crystal  symmetry  method  result
HfRu2Si  P4/mmm  r²SCAN  closest Ru–Hf contact distance 2.66 Å; closest Ru–Si contact distance 2.66 Å
InRu5Sc2Si2  P4/mbm  r²SCAN  closest Ru–Si contact distance 2.32 Å; closest Ru–In contact distance 2.72 Å; closest Sc–Si contact distance 2.78 Å